{"compound": "ZrTi2Nb", "space_group": "P-3m1", "method": "DFT (r2SCAN)", "energy of formation [eV per atom]": 0.04}
{"compound": "strontium lutetium oxide (Sr2Lu2O5)", "space_group": "P21/m, #11", "method": "DFT (r2SCAN)", "energy of formation [eV per atom]": -3.45}
{"compound": "BOF", "space_group": "Pnma, #62", "method": "DFT (r2SCAN)", "volume [Å³ per atom]": 11.1}
{"compound": "tantalum nitride (Ta4N)", "space_group": "P2/m, #10", "method": "DFT (r2SCAN)", "density [g/cm³]": 15.87, "energy above competing phases [meV/atom]": 5, "cohesive energy [eV/atom]": 7.94, "states at Fermi level [per eV per atom]": 0.48}